First-principles data

a collision-limit estimate on ωB97M(2)//PBE0-D3(BJ) predicts that the gas-phase reaction Ir(MeCp)(C4H6) → Ir(C4H6) + MeCp (C4H6: butadiene) (remark: not checked against measurements) has a log10 of an upper bound on the high-pressure rate constant in s⁻¹ (200 °C) of -40.6, a log10 of an upper bound on the high-pressure rate constant in s⁻¹ (300 °C) of -29.9 and a log10 of an upper bound on the high-pressure rate constant in s⁻¹ (400 °C) of -22.3.
a collision-limit estimate on ωB97M(2)//PBE0-D3(BJ) gives the gas-phase reaction V(NtBu)H3 → V(NtBu)H2 + H (remark: not checked against measurements) a log10 of an upper bound on the high-pressure rate constant in s⁻¹ (200 °C) of -10.6, a log10 of an upper bound on the high-pressure rate constant in s⁻¹ (300 °C) of -5.8 and a log10 of an upper bound on the high-pressure rate constant in s⁻¹ (400 °C) of -2.3.
a collision-limit estimate on ωB97M-V//PBE0-D3(BJ) predicts that the gas-phase reaction [Nb(OEt)5]2 → 2 Nb(OEt)5 (remark: not checked against measurements) has a log10 of an upper bound on the high-pressure rate constant in s⁻¹ (200 °C) of 5.0, a log10 of an upper bound on the high-pressure rate constant in s⁻¹ (300 °C) of 7.9 and a log10 of an upper bound on the high-pressure rate constant in s⁻¹ (400 °C) of 10.0.
a collision-limit estimate on CCSD(T)//PBE0-D3(BJ) predicts that the gas-phase reaction AsMe2(OEt) → AsMe2 + OEt (remark: not checked against measurements) has a log10 of an upper bound on the high-pressure rate constant in s⁻¹ (200 °C) of -13.9, a log10 of an upper bound on the high-pressure rate constant in s⁻¹ (300 °C) of -8.0 and a log10 of an upper bound on the high-pressure rate constant in s⁻¹ (400 °C) of -3.9.
a collision-limit estimate on PBE0-D3(BJ) gives the gas-phase reaction ZrCl3(OMe) → ZrCl3 + OMe (remark: not checked against measurements) a log10 of an upper bound on the high-pressure rate constant in s⁻¹ (200 °C) of -32.9, a log10 of an upper bound on the high-pressure rate constant in s⁻¹ (300 °C) of -23.9 and a log10 of an upper bound on the high-pressure rate constant in s⁻¹ (400 °C) of -17.6.
a collision-limit estimate on CCSD(T)//PBE0-D3(BJ) gives the gas-phase reaction As(OMe)3 → As(OMe)2 + OMe (remark: not checked against measurements) a log10 of an upper bound on the high-pressure rate constant in s⁻¹ (200 °C) of -17.3, a log10 of an upper bound on the high-pressure rate constant in s⁻¹ (300 °C) of -10.9 and a log10 of an upper bound on the high-pressure rate constant in s⁻¹ (400 °C) of -6.5.
a collision-limit estimate on CCSD(T)//PBE0-D3(BJ) predicts that the gas-phase reaction Si(iPr)Cl3 → SiCl3 + iPr (remark: not checked against measurements) has a log10 of an upper bound on the high-pressure rate constant in s⁻¹ (200 °C) of -20.8, a log10 of an upper bound on the high-pressure rate constant in s⁻¹ (300 °C) of -13.6 and a log10 of an upper bound on the high-pressure rate constant in s⁻¹ (400 °C) of -8.7.
a collision-limit estimate on CCSD(T)//PBE0-D3(BJ) gives the gas-phase reaction WOBr4 → WOBr3 + Br (remark: not checked against measurements) a log10 of an upper bound on the high-pressure rate constant in s⁻¹ (200 °C) of -4.3, a log10 of an upper bound on the high-pressure rate constant in s⁻¹ (300 °C) of -0.5 and a log10 of an upper bound on the high-pressure rate constant in s⁻¹ (400 °C) of 2.2.
a collision-limit estimate on r2SCAN-D4//PBE0-D3(BJ) predicts that the gas-phase reaction SiMe3(SiMe3) → SiMe3 + SiMe3 (remark: not checked against measurements) has a log10 of an upper bound on the high-pressure rate constant in s⁻¹ (200 °C) of -14.1, a log10 of an upper bound on the high-pressure rate constant in s⁻¹ (300 °C) of -8.2 and a log10 of an upper bound on the high-pressure rate constant in s⁻¹ (400 °C) of -4.1.
a collision-limit estimate on ωB97M(2)//PBE0-D3(BJ) predicts that the gas-phase reaction Zn(SiCl3)Cl → ZnCl + SiCl3 (remark: not checked against measurements) has a log10 of an upper bound on the high-pressure rate constant in s⁻¹ (200 °C) of -14.7, a log10 of an upper bound on the high-pressure rate constant in s⁻¹ (300 °C) of -8.9 and a log10 of an upper bound on the high-pressure rate constant in s⁻¹ (400 °C) of -4.8.
a collision-limit estimate on r2SCAN-D4//PBE0-D3(BJ) gives the gas-phase reaction ZrCp2(NMe2)2 → ZrCp2(NMe2) + NMe2 (remark: not checked against measurements) a log10 of an upper bound on the high-pressure rate constant in s⁻¹ (200 °C) of -9.0, a log10 of an upper bound on the high-pressure rate constant in s⁻¹ (300 °C) of -3.9 and a log10 of an upper bound on the high-pressure rate constant in s⁻¹ (400 °C) of -0.4.
a collision-limit estimate on PBE0-D3(BJ) gives the gas-phase reaction MoO2Cl2(OH2) → MoO2Cl2 + H2O (remark: not checked against measurements; at the collision or kT/h limit) a log10 of an upper bound on the high-pressure rate constant in s⁻¹ (200 °C) of 13.0.
a collision-limit estimate on ωB97M(2)//PBE0-D3(BJ) predicts that the gas-phase reaction Ag(hfac)(PF3) → Ag(hfac) + PF3 (hfac: hexafluoroacetylacetonato) (remark: not checked against measurements) has a log10 of an upper bound on the high-pressure rate constant in s⁻¹ (200 °C) of 6.8, a log10 of an upper bound on the high-pressure rate constant in s⁻¹ (300 °C) of 8.8 and a log10 of an upper bound on the high-pressure rate constant in s⁻¹ (400 °C) of 10.2.
a collision-limit estimate on ωB97M-V//PBE0-D3(BJ) predicts that the gas-phase reaction TaCl4(OSiH3) → TaCl3(OSiH3) + Cl (remark: not checked against measurements) has a log10 of an upper bound on the high-pressure rate constant in s⁻¹ (200 °C) of -23.0, a log10 of an upper bound on the high-pressure rate constant in s⁻¹ (300 °C) of -16.0 and a log10 of an upper bound on the high-pressure rate constant in s⁻¹ (400 °C) of -11.0.
a collision-limit estimate on r2SCAN-D4//PBE0-D3(BJ) gives the gas-phase reaction BCl2(dmae) → BCl2 + dmae (dmae: 2-dimethylaminoethoxo) (remark: not checked against measurements) a log10 of an upper bound on the high-pressure rate constant in s⁻¹ (200 °C) of -40.2, a log10 of an upper bound on the high-pressure rate constant in s⁻¹ (300 °C) of -29.5 and a log10 of an upper bound on the high-pressure rate constant in s⁻¹ (400 °C) of -22.0.
a collision-limit estimate on CCSD(T)//PBE0-D3(BJ) predicts that the gas-phase reaction V(NtBu)F3 → V(NtBu)F2 + F (remark: not checked against measurements) has a log10 of an upper bound on the high-pressure rate constant in s⁻¹ (200 °C) of -36.3, a log10 of an upper bound on the high-pressure rate constant in s⁻¹ (300 °C) of -26.8 and a log10 of an upper bound on the high-pressure rate constant in s⁻¹ (400 °C) of -20.1.
a collision-limit estimate on ωB97M(2)//PBE0-D3(BJ) predicts that the gas-phase reaction SnH3(NEt2) → SnH3 + NEt2 (remark: not checked against measurements) has a log10 of an upper bound on the high-pressure rate constant in s⁻¹ (200 °C) of -9.6, a log10 of an upper bound on the high-pressure rate constant in s⁻¹ (300 °C) of -4.7 and a log10 of an upper bound on the high-pressure rate constant in s⁻¹ (400 °C) of -1.3.
a collision-limit estimate on CCSD(T)//PBE0-D3(BJ) gives the gas-phase reaction B(iPr)3 → B(iPr)2 + iPr (remark: not checked against measurements) a log10 of an upper bound on the high-pressure rate constant in s⁻¹ (200 °C) of -23.1, a log10 of an upper bound on the high-pressure rate constant in s⁻¹ (300 °C) of -15.4 and a log10 of an upper bound on the high-pressure rate constant in s⁻¹ (400 °C) of -9.9.
a collision-limit estimate on ωB97M(2)//PBE0-D3(BJ) predicts that the gas-phase reaction NbCl4(OMe) → NbCl4 + OMe (remark: not checked against measurements) has a log10 of an upper bound on the high-pressure rate constant in s⁻¹ (200 °C) of -17.4, a log10 of an upper bound on the high-pressure rate constant in s⁻¹ (300 °C) of -11.1 and a log10 of an upper bound on the high-pressure rate constant in s⁻¹ (400 °C) of -6.7.
a collision-limit estimate on CCSD(T)//PBE0-D3(BJ) predicts that the gas-phase reaction ZnMe(OtBu) → Zn(OtBu) + Me (remark: not checked against measurements) has a log10 of an upper bound on the high-pressure rate constant in s⁻¹ (200 °C) of -18.0, a log10 of an upper bound on the high-pressure rate constant in s⁻¹ (300 °C) of -11.8 and a log10 of an upper bound on the high-pressure rate constant in s⁻¹ (400 °C) of -7.4.
a collision-limit estimate on r2SCAN-D4//PBE0-D3(BJ) predicts that the gas-phase reaction As(CF3)3 → As(CF3)2 + CF3 (remark: not checked against measurements) has a log10 of an upper bound on the high-pressure rate constant in s⁻¹ (200 °C) of -6.2, a log10 of an upper bound on the high-pressure rate constant in s⁻¹ (300 °C) of -1.6 and a log10 of an upper bound on the high-pressure rate constant in s⁻¹ (400 °C) of 1.6.
a collision-limit estimate on r2SCAN-D4//PBE0-D3(BJ) gives the gas-phase reaction TeHBr → TeH + Br (remark: not checked against measurements; spin-orbit coupling is treated only roughly) a log10 of an upper bound on the high-pressure rate constant in s⁻¹ (200 °C) of -7.3, a log10 of an upper bound on the high-pressure rate constant in s⁻¹ (300 °C) of -3.4 and a log10 of an upper bound on the high-pressure rate constant in s⁻¹ (400 °C) of -0.6.
a collision-limit estimate on PBE0-D3(BJ) gives the gas-phase reaction In(hmds)3 → In(hmds)2 + hmds (hmds: bis(trimethylsilyl)amido) (remark: not checked against measurements) a log10 of an upper bound on the high-pressure rate constant in s⁻¹ (200 °C) of -13.5, a log10 of an upper bound on the high-pressure rate constant in s⁻¹ (300 °C) of -7.0 and a log10 of an upper bound on the high-pressure rate constant in s⁻¹ (400 °C) of -2.5.
a collision-limit estimate on PBE0-D3(BJ) predicts that the gas-phase reaction Pt(EtCp)Me3 → Pt(EtCp)Me2 + Me (remark: not checked against measurements) has a log10 of an upper bound on the high-pressure rate constant in s⁻¹ (200 °C) of -4.1, a log10 of an upper bound on the high-pressure rate constant in s⁻¹ (300 °C) of -0.1 and a log10 of an upper bound on the high-pressure rate constant in s⁻¹ (400 °C) of 2.7.
a collision-limit estimate on ωB97M-V//PBE0-D3(BJ) gives the gas-phase reaction GaMe2(OiPr) → GaMe2 + OiPr (remark: not checked against measurements) a log10 of an upper bound on the high-pressure rate constant in s⁻¹ (200 °C) of -25.1, a log10 of an upper bound on the high-pressure rate constant in s⁻¹ (300 °C) of -17.3 and a log10 of an upper bound on the high-pressure rate constant in s⁻¹ (400 °C) of -11.9.
a collision-limit estimate on CCSD(T)//PBE0-D3(BJ) predicts that the gas-phase reaction Ti(NH2)(OMe)3 → Ti(NH2)(OMe)2 + OMe (remark: not checked against measurements) has a log10 of an upper bound on the high-pressure rate constant in s⁻¹ (200 °C) of -25.5, a log10 of an upper bound on the high-pressure rate constant in s⁻¹ (300 °C) of -17.7 and a log10 of an upper bound on the high-pressure rate constant in s⁻¹ (400 °C) of -12.3.
a collision-limit estimate on ωB97M(2)//PBE0-D3(BJ) gives the gas-phase reaction Hf(CH2SiMe3)(NMe2)3 → Hf(NMe2)3 + CH2SiMe3 (remark: not checked against measurements) a log10 of an upper bound on the high-pressure rate constant in s⁻¹ (200 °C) of -18.3, a log10 of an upper bound on the high-pressure rate constant in s⁻¹ (300 °C) of -11.5 and a log10 of an upper bound on the high-pressure rate constant in s⁻¹ (400 °C) of -6.7.
a collision-limit estimate on r2SCAN-D4//PBE0-D3(BJ) predicts that the gas-phase reaction Ti(OMe)4(NH3) → Ti(OMe)4 + NH3 (remark: not checked against measurements; at the collision or kT/h limit) has a log10 of an upper bound on the high-pressure rate constant in s⁻¹ (400 °C) of 13.1.
a collision-limit estimate on CCSD(T)//PBE0-D3(BJ) predicts that the gas-phase reaction Zr(NMe2)3 → Zr(NMe2)2 + NMe2 (remark: not checked against measurements; a ground state's spin is unsure) has a log10 of an upper bound on the high-pressure rate constant in s⁻¹ (200 °C) of -22.6, a log10 of an upper bound on the high-pressure rate constant in s⁻¹ (300 °C) of -15.3 and a log10 of an upper bound on the high-pressure rate constant in s⁻¹ (400 °C) of -10.2.
a collision-limit estimate on ωB97M-V//PBE0-D3(BJ) gives the gas-phase reaction Y(SiH3)Cl2 → YCl2 + SiH3 (remark: not checked against measurements) a log10 of an upper bound on the high-pressure rate constant in s⁻¹ (200 °C) of -10.0, a log10 of an upper bound on the high-pressure rate constant in s⁻¹ (300 °C) of -5.3 and a log10 of an upper bound on the high-pressure rate constant in s⁻¹ (400 °C) of -2.0.
a collision-limit estimate on ωB97M(2)//PBE0-D3(BJ) gives the gas-phase reaction BiH2(NH2) → BiH2 + NH2 (remark: not checked against measurements) a log10 of an upper bound on the high-pressure rate constant in s⁻¹ (200 °C) of -6.7, a log10 of an upper bound on the high-pressure rate constant in s⁻¹ (300 °C) of -2.6 and a log10 of an upper bound on the high-pressure rate constant in s⁻¹ (400 °C) of 0.4.
a collision-limit estimate on ωB97M(2)//PBE0-D3(BJ) gives the gas-phase reaction [GaMe2(OH)]2 → 2 GaMe2(OH) (remark: not checked against measurements) a log10 of an upper bound on the high-pressure rate constant in s⁻¹ (200 °C) of 0.9, a log10 of an upper bound on the high-pressure rate constant in s⁻¹ (300 °C) of 4.2 and a log10 of an upper bound on the high-pressure rate constant in s⁻¹ (400 °C) of 6.6.